DFT results

Calculations on Pd on Ta's site in Ta4N3 in I4/mmm (vacancy-ordered rock-salt structure, the lowest of the inequivalent sites) with optB86b-vdW on r2SCAN geometries (remark: not checked against measurements) yield a heat of solution of palladium (references: bulk Pd and bulk Ta) of 1.90 eV.
With optB88-vdW//rev-vdW-DF2, we obtain for the reaction Ti(Cp)* + H* → Ti* + CpH* on Si/Ti-terminated Ti5Si3(0001) (remark: the same calculation in rev-vdW-DF2 missed its lab check; the program warned about an electronic state; the path's real top is probably higher; only an estimate, as no saddle converged) a ΔE‡ from the separately adsorbed reactants of 3.08 eV.